Calculated properties

| Compound | Space group | Case | Method | Remark | Result | experimental value |
|---|---|---|---|---|---|---|
| tetragonal intermetallic Ti3Au | P4/mmm, tetragonal | - | r2SCAN | - | D_calc 8.305 g/cc; mean nearest-neighbor separation 2.856 Å; unit cell dimension a 2.959 Å; unit cell dimension c 7.778 Å; average Ti-site bond length (12 nearest neighbors) 2.890 Å | - |
| A15 CoV3 | - | +2% isotropic strain within the (110) plane | r2SCAN | - | D_calc 6.986 g/cc; mean nearest-neighbor separation 2.379 Å; minimum first-shell coordination distance d_min of V 2.310 Å; largest V–ligand distance in the first coordination shell 2.889 Å; lattice strain perpendicular to the (110) planes -1.585 % | - |
| tetragonal vanadium copper germanide (VCu2Ge) | I4/mmm, tetragonal | - | PBEsol | - | D_calc 8.168 g/cc; mean nearest-neighbor separation 2.530 Å; unit cell dimension a 3.579 Å; unit cell dimension c 7.959 Å; average Cu-site bond length (12 nearest neighbors) 2.627 Å | - |
| Ti2VMoSe8 | Cm | - | r²SCAN+rVV10 | - | D_calc 5.692 g/cc; mean nearest-neighbor separation 2.523 Å; unit cell dimension a 26.04 Å; cell parameter along the b axis 3.389 Å; unit cell dimension c 5.935 Å; angle β between the conventional lattice vectors a and c 103.1 degrees | - |
| monoclinic Al2BiIn8P8Sb | Pm, monoclinic | - | r2SCAN | - | D_calc 4.840 g/cc; mean nearest-neighbor separation 2.526 Å; unit cell dimension a 7.312 Å; cell parameter along the b axis 4.233 Å; unit cell dimension c 17.37 Å; angle β between the conventional lattice vectors a and c 98.00 degrees | - |
| tetragonal intermetallic Mn8Cr | I4/mmm, tetragonal | - | PBEsol | - | D_calc 8.587 g/cc; mean nearest-neighbor separation 2.380 Å; unit cell dimension a 8.297 Å; unit cell dimension c 2.761 Å; average first-shell bond length around the Mn site 2.495 Å | - |
| monoclinic BaLaNbO6Sr | Cm, monoclinic | - | HSE06 | - | D_calc 5.908 g/cc; mean nearest-neighbor separation 2.149 Å; unit cell dimension a 10.33 Å; cell parameter along the b axis 6.025 Å; unit cell dimension c 6.070 Å; angle β between the conventional lattice vectors a and c 124.7 degrees | - |
| orthorhombic intermetallic AuCu4In | Cmmm, orthorhombic | - | r2SCAN | - | D_calc 11.21 g/cc; mean nearest-neighbor separation 2.548 Å; unit cell dimension a 4.273 Å; cell parameter along the b axis 9.181 Å; unit cell dimension c 4.274 Å; average Cu-site bond length (12 nearest neighbors) 2.727 Å | - |
| hexagonal strontium vanadium boride (SrVB4) | P6/mmm, hexagonal | - | r2SCAN | - | D_calc 4.854 g/cc; mean nearest-neighbor separation 2.052 Å; unit cell dimension a 3.064 Å; unit cell dimension c 7.652 Å; average V-site bond length (12 nearest neighbors) 2.327 Å | - |
| ZnTa4In5 | P4/mmm | - | r2SCAN | - | D_calc 11.63 g/cc; mean nearest-neighbor separation 2.928 Å; unit cell dimension a 2.928 Å; unit cell dimension c 22.72 Å; average Ta-site bond length (12 nearest neighbors) 3.020 Å | - |
| tetragonal intermetallic WRhNi2 | P4/mmm, tetragonal | - | r2SCAN | - | D_calc 13.38 g/cc; mean nearest-neighbor separation 2.608 Å; unit cell dimension a 3.688 Å; unit cell dimension c 3.687 Å; average W-site bond length (12 nearest neighbors) 2.608 Å | - |
| monoclinic C9H14F6N2O4 | P21, monoclinic | - | rVV10 | - | D_calc 1.682 g/cc; mean nearest-neighbor separation 1.178 Å; unit cell dimension a 6.334 Å; cell parameter along the b axis 15.14 Å; unit cell dimension c 6.775 Å; angle β between the conventional lattice vectors a and c 93.77 degrees | - |
| TaWB | P4/mbm | - | PBEsol | - | D_calc 16.31 g/cc; mean nearest-neighbor separation 2.305 Å; unit cell dimension a 5.617 Å; unit cell dimension c 4.848 Å; average Ta-site bond length (15 nearest neighbors) 2.821 Å | - |
| CrPTe3 | C2/m | - | rev-vdW-DF2 | - | D_calc 5.737 g/cc; mean nearest-neighbor separation 2.570 Å; unit cell dimension a 6.862 Å; cell parameter along the b axis 11.73 Å; unit cell dimension c 7.082 Å; angle β between the conventional lattice vectors a and c 108.9 degrees | - |
| orthorhombic lead tin mercury selenide (PbSn2HgSe4) | Cmmm, orthorhombic | - | r2SCAN | - | D_calc 7.437 g/cc; mean nearest-neighbor separation 2.963 Å | - |
| MgZn3SeTe3 | P3m1 | - | PBEsol | - | D_calc 5.098 g/cc; mean nearest-neighbor separation 2.583 Å; unit cell dimension a 4.258 Å; unit cell dimension c 14.15 Å; average Zn-site bond length (4 nearest neighbors) 2.592 Å | - |
| Cr5Ir | P4/mmm | - | r2SCAN | doubtful | D_calc 9.460 g/cc; mean nearest-neighbor separation 2.558 Å; unit cell dimension a 2.961 Å; unit cell dimension c 9.054 Å; average Cr-site bond length (12 nearest neighbors) 2.696 Å | - |
| tetragonal tungsten cobalt phosphide (W4CoP) | P4/mcc, tetragonal | - | r2SCAN | - | D_calc 16.40 g/cc; mean nearest-neighbor separation 2.484 Å; unit cell dimension a 5.841 Å; unit cell dimension c 4.898 Å; average W-site bond length (15 nearest neighbors) 2.878 Å | - |
| trigonal hafnium zirconium molybdenum sulfide (HfZrMoS6) | P-31c, trigonal | - | r²SCAN+D3(BJ) | doubtful: the cells may be in different spin or electronic states, so their differences needn't come from the stated change | D_calc 4.894 g/cc; mean nearest-neighbor separation 2.483 Å; unit cell dimension a 6.140 Å | - |
| Zr2VGe6 | C222 | - | r2SCAN | - | D_calc 7.297 g/cc; mean nearest-neighbor separation 2.670 Å; unit cell dimension a 5.019 Å; cell parameter along the b axis 8.793 Å; unit cell dimension c 6.901 Å; average V-site bond length (10 nearest neighbors) 2.807 Å | - |
| triclinic ordered MoS0.5Se1.5 | P-1, triclinic | - | r²SCAN+rVV10 | - | D_calc 6.163 g/cc; mean nearest-neighbor separation 2.470 Å; unit cell dimension a 6.515 Å; cell parameter along the b axis 6.762 Å; unit cell dimension c 7.180 Å | - |
| cubic intermetallic ScMnPd4 | F-43m, cubic | - | r2SCAN | - | D_calc 8.681 g/cc; mean nearest-neighbor separation 2.755 Å; unit cell dimension a 7.381 Å; average Pd-site bond length (6 nearest neighbors) 2.610 Å | - |
| trigonal AlB2N2P | P3m1, trigonal | - | r2SCAN | - | D_calc 3.144 g/cc; mean nearest-neighbor separation 1.710 Å; unit cell dimension a 2.975 Å; unit cell dimension c 14.82 Å; average first-shell bond length around the Al site 1.845 Å | - |
| wurtzite SeZn | - | - | r2SCAN | - | D_calc 5.266 g/cc; mean nearest-neighbor separation 2.453 Å; unit cell dimension a 3.999 Å; unit cell dimension c 6.571 Å; minimum distance from Zn to any other atom 2.453 Å | density 5.26 g/cm³ (wurtzite, 300 K), a = 3.996 Å (wurtzite, 298 K) |